We ran DFT-HSE06 on B2NP [P3m1] (remark: without LO-TO splitting) and found that its highest-frequency Γ mode without LO–TO splitting is 1012 1/cm. When ScZrRhCu [F-43m] (at 12 GPa) is calculated with DFT-PBEsol (remark: without LO-TO splitting), the highest-frequency Γ mode without LO–TO splitting is 258 1/cm.